polar orthorhombic (Pca21) HfO2 with Mg on 3.12% of the cation sites and compensating vacancies on 1.56% of the O sites, (001) film at -3% biaxial strain, one quasi-random Hf31MgO63 cell, lowest unconstrained path found for polarization reversal in 32 formula units | HSE06 on r2SCAN+rVV10 geometries | calculated band gap (at the transition state) 5.56 eV
vacancy-compensated Ca-doped Pca2₁ Hf₀.₅Zr₀.₅O₂, Ca on 3.12% of cation sites and vacancies on 1.56% of O sites, (111) film, εxx = εyy = -1%, single SQS cell (Zr₁₆Hf₁₅CaO₆₃) | r2SCAN meta-GGA (remark: not checked against measurements) | calculated band gap (counting any defect levels) 4.06 eV
α-cristobalite SiO₂(101) surface with a single-silanol density of 4.9 nm⁻², reaction O-H* + Sb(OEt)3 → O-Sb(OEt)2* + EtOH (first ligand exchange), periodic surface cell, 1.63 nm² | r2SCAN+rVV10 | ZPE correction to the activation barrier, relative to the adsorbed state -0.07 eV | ΔZPE of the transition state relative to the separated reactants -0.05 eV | ZPE(adsorbed state before reaction) − ZPE(separated reactants) 0.02 eV | change in zero-point energy from the separated reactants to the separated products 0.01 eV
amorphous In-Ga-O with In:Ga = 3:1, In atom (bonded to 4 O; to 5 O without the defect; 3.65 Å from the defect) at an O vacancy holding one H (charge +1; as H on metal; the missing O was bonded to 3 In and 1 Ga; nearest metals Ga at 1.7 Å, In at 2.2 Å, In at 2.5 Å, Ga at 3.3 Å and In at 3.4 Å) | HSE06 on r2SCAN geometries (remark: such values missed their lab check, which had only other elements; a learned potential made the glass) | ¹¹⁵In nuclear quadrupole coupling constant (C_Q) -317 MHz
amorphous InGaZnO_x (In/Ga/Zn molar ratio 2/1/2), O atom (bonded to 2 In and 2 Zn; 3.37 Å from the defect) at interstitial H (charge -1; as H on metal; nearest metals Zn at 1.6 Å, Ga at 1.8 Å, In at 3.0 Å, Zn at 3.5 Å and In at 3.5 Å) | LAK on r2SCAN geometries (remark: such values missed their lab check; a learned potential made the glass; usually not the lowest form at this charge; includes a lasting rearrangement of the glass) | electric quadrupole coupling constant C_Q of the O-17 nucleus 1.93 MHz
gas-phase reaction Mo(iPrCp)2H2 → Mo(iPrCp)H2 + iPrCp | r2SCAN-D4//PBE0-D3(BJ) (remark: not checked against measurements; a ground state's spin is unsure) | BDE at 298 K 464.1 kJ mol⁻¹
elementary step Mo(OH)N* → MoN* + OH* on the Mo/N termination of β-Mo₂N(001) | rev-vdW-DF2 (remark: this method puts whole depositions too far uphill) | reaction energy E_rxn, non-interacting separate adsorbates 0.93 eV
InGaZnO₄ quenched into the amorphous state at 3 K ps⁻¹, Ga atom (bonded to 4 O; 3.19 Å from the defect) at interstitial H (charge +1; as a hydroxyl; nearest metals Ga at 2.3 Å, Ga at 2.6 Å, In at 2.8 Å, In at 3.1 Å and In at 3.1 Å) | r2SCAN meta-GGA (remark: such values missed their lab check; a learned potential made the glass) | C_Q (e²qQ/h) of ⁷¹Ga -9.0 MHz | asymmetry parameter of the nuclear quadrupole interaction 0.58
Se-substitutional Pd in freestanding ML 2H-WSe₂ | HSE06 hybrid DFT (remark: a hybrid suits the metal reservoir poorly; not checked against measurements) | formation energy when neutral (from fcc Pd and solid Se) 2.27 eV
the gas-phase ion-pair formation e⁻ + AlCl2(AsH3) → AlCl2⁻ + AsH3⁺ + e⁻ | CCSD(T)//ωB97X-D3(BJ) (remark: not checked against measurements) | thermodynamic threshold (T = 0 K) 7.73 eV
AlRu (Pm3̄m), Zn-on-Ru substitution | DFT (PBEsol) (remark: not checked against measurements) | formation energy relative to the most stable Zn site in the extreme Ru-rich limit, where a native defect has zero formation energy 0.90 eV | formation energy relative to the most stable Zn site in the extreme Al-rich limit, where a native defect has zero formation energy 0.00 eV | ΔEf relative to the most stable Zn site (midpoint chemical potentials) 0.00 eV
AlRe₂ (I4/mmm), V_Re-V_Al divacancy | r2SCAN meta-GGA (remark: not checked against measurements; uses lower magnetic states in which it wasn't relaxed) | E_bind (energy cost of separating the pair) for Al vacancy and Re vacancy 0.08 eV